gaseous Hf(NiPr2)(OMe)3 (name: (diisopropylamido)trimethoxohafnium) was studied in ωB97M-V//ωB97X-D3(BJ) (remark: the ion is at best metastable), where its Hf 5d component of the MO hosting the attached electron after geometry relaxation of the anion equals 36 %, its Hf 6s component of the MO hosting the attached electron after geometry relaxation of the anion equals 27 %, its fraction of the relaxed anion's excess-electron orbital outside the occupied free-atom shells equals 22 % and its r_rms (added-electron orbital, anion at its optimized geometry) equals 2.6 angstrom.